MACE-MPA-0 (machine-learned potential) run on Cs2Pb2STe2 (space group C2/m) (remark: doubtful: it relaxed to a cell whose proportions differ from the given one's by over 8%) finished: shear modulus (VRH average) = 4.05 GPa, aggregate Young's modulus Y (VRH) = 11.01 GPa, isotropic Poisson ratio (VRH) = 0.359, polycrystalline longitudinal sound velocity = 1.935 km s⁻¹, transverse elastic wave velocity in the polycrystal = 0.906 km s⁻¹, Debye temperature ΘD from the average sound velocity = 84.42 K
rVV10 run on K2ThI2Br4 (space group C2/m) finished: computed band gap = 3.33 eV